Calculated properties

1. Cl substituting for Ni at the Σ5 (210)[001] symmetric tilt grain boundary in NiAl with the CsCl structure, solute coverage of one atom per 0.73 nm²: PBEsol (remark: not checked against measurements; a lower, rearranged form isn't counted) Rice-Wang strengthening energy per solute atom (positive = strengthening, negative = embrittling), solute in its most stable site on either fracture surface -4.47 eV